Computed values

crystal; case; method; remark; result
As vacancy with added H near the interface of Al2O3 on InAs(001) terminated by In; 2.0 Å into the InAs from interface 1, its upper cation-terminated (001) face against Al2O3; HSE06; "one site in one model; its depth differs with its charge; this method missed its lab check"; isotropic In-115 hyperfine coupling of the atom with the most spin (charge state -1) 2048.2 MHz
As vacancy near the pseudomorphic In0.5Al0.5As/In0.5Ga0.5As(001) interface; depth in In0.5Ga0.5As = 3.7 Å relative to interface 1, first-shell neighbours 2×Ga, 2×In; HSE06; "one site in one model; this method missed its lab check"; isotropic In-115 hyperfine coupling of the atom with the most spin (charge state +2) 446.7 MHz